Simulation summary

- ordered KTa₀.₅Nb₀.₅O₃ in P4mm, no. 99, (001) slab: r²SCAN (remark: may be polar) surface energy 0.87 J/m²
- AgInGeS₄ in Pnma, no. 62, (010) slab: r²SCAN surface energy 0.27 J/m²